crystal & case & method & remark & IE of occupied level 4, numbered from the top with degenerate levels merged [eV] \\
\hline
gaseous H2O & name: water & G0W0@ωB97X-D3(BJ)//ωB97X-D3(BJ) & not checked against measurements & 32.5 \\